DFT results

We ran r2SCAN+rVV10 on Li2TlI2Br in No. 115 and found that its EFG Vzz (Li) is -0.033 ×10²¹ V/m², its ηQ(Li) is 0.64, its modulus of the lithium nuclear quadrupole coupling e²Qq/h is 0.032 MHz, its frequency of the uppermost Li NQR line is 0.017 MHz, its EFG Vzz (Tl) is 0.29 ×10²¹ V/m² and its ηQ(Tl) is 0.00.
We ran r2SCAN on La6RuPt2 in No. 14 and found that its computed Eg (with SOC) is 0.00 eV.
When FrK3Se2 in No. 26 is calculated with r2SCAN+rVV10, the EFG Vzz (Fr) is 14.2 ×10²¹ V/m² and the ηQ(Fr) is 0.03.
When Y10RuAg3 in No. 194 is calculated with r2SCAN, the electronic density of states at the Fermi level N(EF) is 0.87 per eV per atom.